DFT results

bare Cu(111), reaction Hf(NMe2)4 → Hf(NMe2)3* + NMe2* (Hf(NMe2)4 = tetrakis(dimethylamido)hafnium) at a full inhibitor layer of pivalic acid (bound by tBuCOOH → C5H9O2* + ½ H2; 3.4 per nm²), 1.48 nm² cell by r2SCAN+rVV10 (remark: not checked against measurements; the inhibitors move aside, over an unknown barrier) -> reaction energy to the adsorbed products, relative to the separated reactants 1.50 eV
bond scission of adsorbed AlH3Br that gives AlH2Br* and H* on tungsten (110) by RPBE//rev-vdW-DF2 (remark: this method puts whole depositions too far uphill) -> reaction energy E_rxn, non-interacting separate adsorbates -0.25 eV
amorphous SiO2 with a methylated surface, used as a model of SiOCH, having 2.8 Si-CH3 and 1.4 OH per square nanometer, reaction [C2H3O2]* + Ru(EtCp)(NC4H4) → EtCp* + [C2H3O2]Ru(NC4H4) (Ru(EtCp)(NC4H4) = (ethylcyclopentadienyl)(pyrrolyl)ruthenium) at a full inhibitor layer of acetic acid (bound by AcOH + OH* → C2H3O2* + H2O; 0.7 per nm²), simulation cell cross-section 1.45 nm² by optB88-vdW//r2SCAN+rVV10 (remark: not checked against measurements; one patch of a glass that a learned potential made; the by-product is still bonded; the slab may have a lower form) -> energy of the intermediate complex still containing the by-product with respect to the isolated reactants 1.86 eV
amorphous Si3N4 with 4.3 NH2 and 4.3 NH per nm², carrying the product of N-H* + RuCp2 → N-Ru(C5H5)* + CpH, reaction Ru(C5H5)* + H2 → RuH* + CpH, 1.16 nm² cell by ωB97M-V//r2SCAN+rVV10 (remark: not checked against measurements; its edge-sharing tetrahedra may be unusually reactive; one patch of a glass that a learned potential made; the reference surface relaxed to a lower form; the slab has a lower form; the surface rearranged as it relaxed) -> net reaction energy with reactants and products at infinite separation 2.86 eV
scission of SiFI3* into SiFI2* and I* on the (011) face of IrSi terminated by Si (axes b < a < c) by rev-vdW-DF2 (remark: not checked against measurements) -> reaction energy E_rxn, non-interacting separate adsorbates -1.90 eV
bare Mo(110), reaction Ru(tmm)(CO)3 → C7H5O3Ru* + H* (by C-H scission; Ru(tmm)(CO)3 = tricarbonyl(trimethylenemethane)ruthenium) at a full inhibitor layer of acetic acid (bound by AcOH → C2H3O* + O* + ½ H2; 3.9 per nm²), 1.54 nm² cell by r2SCAN+rVV10 (remark: not checked against measurements; the inhibitors move aside, over an unknown barrier) -> reaction energy to the adsorbed products, relative to the separated reactants -0.18 eV
the reaction Co(tmeda)(C2H5)Cl* → Co(tmeda)(C2H4)Cl* + H* on Al/Co-terminated CoAl(110), tmeda: tetramethylethylenediamine by rev-vdW-DF2 (remark: this method puts whole depositions too far uphill; the program warned about an electronic state; a pose with a barely broken bond is lower) -> reaction energy E_rxn, non-interacting separate adsorbates -1.11 eV
decomposition of chemisorbed or physisorbed CNH to surface-bound CN and H on Al/Ni-terminated NiAl(110) by rev-vdW-DF2 (remark: not checked against measurements) -> reaction energy E_rxn, non-interacting separate adsorbates -0.06 eV
elementary step CHCHCCC* → CHCHC* + C2* on NiSi(111) with mixed Ni/Si termination by RPBE//rev-vdW-DF2 (remark: not checked against measurements) -> reaction energy E_rxn, non-interacting separate adsorbates 0.00 eV
amorphous HfO2 with 6.7 OH/nm², reaction [C6H13S]* + HfCp(NMe2)3 → NMe2* + [C6H13S]Hf(C5H5)(NMe2)2 (HfCp(NMe2)3 = (cyclopentadienyl)tris(dimethylamido)hafnium) at a full inhibitor layer of hexanethiol (bound by HexSH + OH* → C6H13S* + H2O; 4.2 per nm²), less one molecule per cell,, simulation cell cross-section 1.19 nm² by optB88-vdW//r2SCAN+rVV10 (remark: not checked against measurements; one patch of a glass that a learned potential made) -> reaction energy to the adsorbed products, relative to the separated reactants -1.24 eV, net reaction energy with reactants and products at infinite separation 0.07 eV
reaction TiCpCl3* + H* → TiCl3* + CpH* on Al-terminated γ-TiAl(110) by optB88-vdW//rev-vdW-DF2 (remark: this method puts whole depositions too far uphill) -> reaction energy E_rxn, non-interacting separate adsorbates 0.34 eV
the reaction cyclo[C(C(CH)(CH2))CCHC(CH3)CHCH]* + O* → cyclo[C(C(CH)(CH2))CCHC(CH2)CHCH]* + OH* on Ru(10-15) by RPBE//rev-vdW-DF2 (remark: not checked against measurements) -> reaction energy E_rxn, non-interacting separate adsorbates 0.06 eV